DFT results

## GdNi4In (F-43m), (331) surface
r²SCAN results
surface formation energy: 1.71 J m-2

## orthorhombic SrCa₂WN₄ (#61)
r²SCAN results
net spin moment: 0.00 μ_B/atom

## EuZnIn3 (I4mm)
r²SCAN+rVV10 results
computed energy band gap: 0.00 eV

## SmHf2N3 (I4/mmm)
r²SCAN results
shear modulus G: 157 GPa
Young's modulus (Y): 384 GPa